| compound | space group | functional | result |
|---|---|---|---|
| Ni6Zn2Ge | P-62m | r²SCAN | magnitude of CQ(Ge) 40.9 MHz; highest Ge NQR frequency 6.81 MHz |
| Cr3Co | Pm-3n | r²SCAN | elastic constant C11 314 GPa; elastic constant C12 39.4 GPa; elastic constant C44 90.1 GPa |
| Y2Zn7In | P-4m2 | r²SCAN | mean Bader atomic volume of yttrium 17.1 Å^3; mean Bader atomic volume of zinc 18.3 Å^3; mean Bader atomic volume of indium 22.8 Å^3 |
| MgPt2Zn6 | C2/m | r²SCAN | interband ε2 at 3 eV 12; interband ε2 at 5 eV 6.8 |
| Tl3U2NpSe6 | C2/m | r²SCAN+rVV10 | electron DOS mass mde 1.2 mₑ; Nc at 300 K 3.4e+19 cm⁻³; CB1–CB2 separation within the CBM spin channel 0.10 eV; energy offset to the CBM of the other spin channel 0.43 eV; mh 1.2 mₑ; m*_DOS,h 2.4 mₑ |
| CsPb2MoF8 | P-1 | r²SCAN+U | effective hole mass 2° away from the [110] direction 19 mₑ |
| Ca2TaPt4Ga3 | P-4m2 | r²SCAN | minimum platinum–gallium bond distance d_min 2.49 Å; minimum tantalum–platinum bond distance d_min 2.60 Å; minimum calcium–gallium bond distance d_min 3.16 Å |
| C12H8F3N3O | P-1 | r²SCAN+rVV10 | electron DOS mass mde 5.1 mₑ; Nc at 300 K 2.9e+20 cm⁻³; energy separation to the next conduction band 0.02 eV; mh 2.8 mₑ; m*_DOS,h 4.2 mₑ; effective density of states for holes at T = 300 K 2.2e+20 cm⁻³ |
| Hf2NiZn3 | Pmm2 | r²SCAN | elastic constant C44 60.3 GPa; elastic constant C55 63.0 GPa; elastic constant C66 70.2 GPa |
| Sr4GaON3 | Pbca | r²SCAN | ∂Eg/∂p 50.4 meV/GPa; calculated volume deformation potential of the band gap aV -3.51 eV; calculated logarithmic volume derivative of the minimum direct bandgap -3.51 eV; B 69.6 GPa |
| Ba3Se2Br2 | C2/m | r²SCAN+rVV10 shifted to the HSE06 gap | principal refractive index at 589 nm (axis inclined 47° to c) 1.93; refractive index n at 32° from [100] (λ = 589 nm) 1.99; nb(589 nm) 2.00 |
| TiFeAl5 | P4/mmm | r²SCAN | V/N 15.3 Å3/atom |